the study of a defect (r2SCAN, against HSE06's band edges) run on Ca2Ta2O7 in Fd-3m, interstitial Ga finished: formation energy of the defect with the Fermi level at mid-gap, under growth conditions that favour it = 1.58 eV, interstitial formation energy at mid-gap (elemental reference) = 1.58 eV
the study of a defect (r2SCAN+rVV10, against HSE06's band edges) run on As4HgIn4Se in R3m, #160, Pd_{i} finished: formation energy of the defect with the Fermi level at mid-gap, under growth conditions that favour it = 1.82 eV, interstitial formation energy at mid-gap (elemental reference) = 0.74 eV
the study of a defect (r2SCAN, against HSE06's band edges) run on BaSr2O3 in P-3m1, N on O's site finished: formation energy of the defect with the Fermi level at mid-gap, under growth conditions that favour it = 1.30 eV, formation energy of the defect on its preferred site (Fermi level at midgap, most favourable chemical potentials) = 1.30 eV
the study of a defect (r2SCAN, against HSE06's band edges) run on Ag2Ga2SSe3 in C2, #5, Co_{Ga} finished: formation energy of the defect with the Fermi level at mid-gap, under growth conditions that favour it = 0.48 eV